At the HSE06 hybrid DFT level, an O interstitial paired with a Cl-on-C substitution in 4H-silicon carbide (in its lowest form at each charge) (remark: its two charges lie on unlike sites or axes; it may have changed its form; not checked against measurements) shows a transition level above the valence band top at -2% biaxial strain in the (001) plane (+3/+1) of 0.268 eV and a transition level above the valence band top at +2% biaxial strain in the (001) plane (+3/+1) of 0.646 eV. According to HSE06 hybrid DFT, interstitial Ta in wurtzite GaN [P63mc] (in its lowest form at each charge) (remark: the same atoms are lower as another defect; it may have changed its form; not checked against measurements) has a transition level above the valence band top at -2% biaxial strain in the (001) plane (+3/+2) of 1.923 eV. According to HSE06 hybrid DFT, an As-on-O substitution in wurtzite zinc oxide [P6_3mc] (in its lowest form at each charge) (remark: it may have changed its form; not checked against measurements) has a transition level above the valence band top at -2% biaxial strain in the (001) plane (+1/0) of 1.371 eV. According to HSE06 hybrid DFT, a Pb-on-Zr substitution in monoclinic zirconia [P2_1/c] (in its lowest form at each charge) (remark: it may have changed its form; not checked against measurements) has a transition level above the valence band top at -2% biaxial strain in the (001) plane (0/-2) of 3.413 eV.